DFT results

Formula, Space group, Functional, Remark, Result
In3GaAsN2Sb, Cm, DFT (r2SCAN), -, density of states within about 0.4 eV of the Fermi level 0.144 states/eV per atom
SrMnSn, #129, optB88-vdW, not the ground state, density of states within about 0.4 eV of the Fermi level 0.865 states/eV per atom; spin polarisation near the Fermi level -27.48 %; largest spin moment on one atom 3.505 μB